formula; case; functional; remark; result
V_O with added H near the a-Al₂O₃/a-In₃GaZn₂O₈ interface; 0.4 Å into the a-Al₂O₃ from interface 2; DFT-r2SCAN; "one site in one model; the passivant doesn't stay bonded at the defect; its depth differs with its charge; this method missed its lab check"; "O-H bond length (charge state +3) 0.969 Å; harmonic O-H stretch wavenumber (charge state +3) 3692 cm-1; anharmonic O-H stretch wavenumber (charge state +3) 3515 cm-1; harmonic O-D stretch wavenumber (charge state +3) 2688 cm-1; anharmonic O-D stretch wavenumber (charge state +3) 2593 cm-1"
oxygen vacancy complexed with NH in the vicinity of the SiO₂/InGaZnO₄ interface (both amorphous, model 2); 6.6 Å into the a-InGaZnO₄ from interface 1; DFT-r2SCAN; "one site in one model; the passivant doesn't stay bonded at the defect; this method missed its lab check"; "O-H bond length (charge state 0) 0.984 Å; harmonic O-H stretch wavenumber (charge state 0) 3397 cm-1; anharmonic O-H stretch wavenumber (charge state 0) 3141 cm-1; harmonic O-D stretch wavenumber (charge state 0) 2473 cm-1; anharmonic O-D stretch wavenumber (charge state 0) 2338 cm-1"